Calculated properties

Calculations on a two-dimensional crystal of tin(IV) sulfide with PBEsol+D3 yield an ionization potential (IP) of 6.71 eV. Calculations on a sheet of InGaSe2 (+4.8% biaxial strain in its plane) with WC yield an ionization potential (IP) of 5.65 eV. Calculations on a sheet of HfZrSn2Se8 (on the lattice of HfZrSn2S8) with DFT-HSE06 yield an ionization potential (IP) of 5.99 eV. With DFT (LDA), we obtain for a two-dimensional crystal of ZrTiS6 (remark: doubtful) an ionization potential (IP) of 5.92 eV. With PBE0@PBE, we obtain for a two-dimensional crystal of In6Se5S (remark: doubtful) an ionization potential (IP) of 6.78 eV. With DFT-PBE, we obtain for a two-dimensional crystal of CdSnO2 an ionization potential (IP) of 4.68 eV. Calculations on a two-dimensional crystal of BiSbTe3 (-1.5% biaxial strain in its plane) with HSE06@PBE yield an ionization potential (IP) of 5.05 eV. Calculations on a two-dimensional crystal of Bi2Te2Se (+2.4% biaxial strain in its plane) with r2SCAN+D3(BJ) yield an ionization potential (IP) of 5.78 eV. Calculations on a two-dimensional crystal of HfZrTiSe6 with DFT-r2SCAN yield an ionization potential (IP) of 5.71 eV. With HSE03, we obtain for a sheet of GaSbS3 (remark: doubtful) an ionization potential (IP) of 5.51 eV. With DFT-PBE, we obtain for a two-dimensional crystal of WMoTe4 an ionization potential (IP) of 4.71 eV. Calculations on a two-dimensional crystal of SnSSe with DFT-r2SCAN (remark: doubtful) yield an ionization potential (IP) of 6.30 eV. With PBE0@PBE, we obtain for a sheet of InS an ionization potential (IP) of 7.28 eV. Calculations on a two-dimensional crystal of tungsten telluride with revPBE yield an ionization potential (IP) of 4.60 eV. Calculations on a two-dimensional crystal of tin monotelluride (+1.5% uniaxial strain in its plane, at right angles to a shortest lattice vector, other dimensions held) with RPBE (remark: doubtful: the k-points may have missed a band edge, or a crossing of bands) yield an ionization potential (IP) of 3.87 eV. Calculations on a two-dimensional crystal of MgSnS2 with DFT (LDA) (remark: doubtful) yield an ionization potential (IP) of 6.15 eV.